First-principles data

With DFT (r2SCAN), we obtain for an O atom (bonded to 2 In and 1 Ga; 2.69 Å from the defect) at an O vacancy holding two H (charge +2; as one H on metal and a hydroxyl; the missing O was bonded to 4 In; nearest metals In at 2.1 Å, In at 2.2 Å, In at 2.5 Å, In at 2.6 Å and Ga at 3.6 Å) in a-InGaO (In:Ga = 2:1) (remark: such values missed their lab check; a learned potential made the glass) a C_Q(¹⁷O) of 6.09 MHz and a η (EFG) of 0.32.

With HISS, we obtain for a defect pair of a substitutional Ca impurity at the Hf site and the O vacancy in monoclinic hafnium(IV) oxide (P2₁/c) (O site, CN = 3 (Hf), d_avg = 2.08 Å, M = 1 μB (q = +1), 0 μB (q = 0)) (remark: one charge is never the lowest (negative U); this method missed its lab check) a donor level (0/+) above Ev of 1.11 eV and a donor level (0/+) below Ec of 5.46 eV.

Calculations on Hf(NEtMe)4 adsorbed on fluorinated rutile SnO2(110), with 4.7 terminal F and 4.7 bridging F per nm² (intact molecule, surface coverage 0.58 nm^-2) with r2SCAN+rVV10 (remark: a lower structure may have been missed; at best metastable, as a reacted form is lower in r2SCAN+rVV10) yield an adsorbate net charge from Bader analysis of 1.79 e, a vacuum level shift ΔE_vac due to adsorption of -3.67 eV and an adsorbate magnetic moment, Hirshfeld spin analysis, magnitude of 1.90 μB.

Calculations on the band of the Si-O stretch of OH bonded to Si (2 modes per cell) at the reacting site before the step Hf-O-H* + SiCl4 → Hf-O-SiCl3* + HCl (earlier: HfCl4 binds at O-H and loses Cl as HCl, then H2O replaces the grafted group's Cl with OH, releasing HCl (three times)) on SiO₂(101) (α-cristobalite, 4.9 single silanols/nm²) (1.6 nm² per periodic cell) with r2SCAN+rVV10 yield an average length of the stretching bonds of 1.615 Å, a Cartesian force constant of the bonded pair projected onto the bond axis of 28.1 eV/Å² and a band composition (share of the assigned motion) of 68 %.

With DFT (PBEsol), we obtain for an ordered alloy with Ir on 1 of 16 W sites in W (Im-3m) (neutral W15Ir cell of symmetry Pm-3m, in tension along [100], other stresses relaxed) a true tensile stress at 12.5% strain of 22.9 GPa, a true tensile stress at 13.8% strain of 22.4 GPa and a true tensile stress at 15% strain of 21.1 GPa.

With hybrid DFT (HSE06), we obtain for a defect pair of a substitutional Ca impurity at the La site and a substitutional Ca impurity at the La site in rhombohedral perovskite lanthanum aluminium oxide (ground-state structure at each charge state q) (remark: one charge would lose its carrier to a band; not checked against measurements) a donor level (0/+) above Ev of -0.26 eV.

With DD-r2SCAN, we obtain for C in an interstitial position in m-zirconium(IV) oxide (overall spin moment 1 μB when the defect charge is +3, 0 μB when it is +2, metastable arrangement when it is +3) (remark: one charge is never the lowest (negative U)) a configuration-coordinate difference ΔQ between the q = +3 and q = +2 equilibrium geometries of 2.30 amu^½ Å and a largest single-atom relaxation between charge states +3 and +2 of 0.20 Å.

With LAK on r2SCAN geometries, we obtain for an In atom (bonded to 6 O; to 5 O without the defect; 2.51 Å from the defect) at interstitial H (charge -1; as a hydroxyl; nearest metals In at 2.4 Å, Ga at 2.5 Å, In at 2.5 Å, In at 2.6 Å and Zn at 2.7 Å) in a-InGaZnO (In:Ga:Zn = 4:1:1) (remark: such values missed their lab check, which had only other elements; a learned potential made the glass; it may ionize in a larger cell; metals trap two of the electrons, and in HSE06 such forms are almost never as stable as charge +1; includes a lasting rearrangement of the glass) a ¹¹⁵In quadrupolar coupling constant C_Q of -258 MHz.

With rev-vdW-DF2, we obtain for solid Cr(C6H5Cl)(CO)3 (C6H5Cl has SMILES Clc1ccccc1) (molecular P212121 phase with a 4-formula-unit primitive cell) a crystal density of 1.809 g/cm3, a length of the shortest crystallographic axis of 7.109 Å, a second-largest lattice constant of 10.679 Å, a longest lattice parameter of 12.023 Å and a Γ-point frequency of the lowest optical branch of 33 cm-1.

With optB86b-vdW on r2SCAN geometries, we obtain for vacancy-mediated migration of Ge in tungsten hemicarbide (P-31m) (on the W sublattice, in a pair with one W vacancy) (remark: not checked against measurements) an impurity–vacancy binding energy (positive if attractive) of 1.33 eV.

With DFT (r2SCAN), we obtain for an O atom (bonded to 1 In and 3 Zn; 3.83 Å from the defect) at an O vacancy holding one H (charge -1; as H on metal; the missing O was bonded to 1 In and 2 Zn; nearest metals Zn at 1.9 Å, Zn at 2.0 Å, In at 2.4 Å, In at 2.7 Å and Zn at 2.8 Å) in amorphous In-Ga-Zn oxide (In:Ga:Zn = 5:1:6) (remark: such values missed their lab check; a learned potential made the glass; metals trap two of the electrons, and in HSE06 such forms are almost never as stable as charge +1) a C_Q(¹⁷O) of -1.74 MHz and a η (EFG) of 0.52.

With hybrid DFT (HSE06), we obtain for an In atom (bonded to 6 O at 2.12 to 2.47 Å; bonded to the added O; 0.5 Å into the amorphous InGaZn4O7 from the interface) at interstitial O (charge -2; 0.3 Å into the amorphous Al2O3 from the interface) in a stack of a-Al₂O₃/a-InGaZn₄O₇ stack (remark: one small model of the interface; includes a wider rearrangement of the stack; atoms move off their sites) a ground-state intrinsic atomic orbital (IAO) charge on the indium atom of 1.25 e.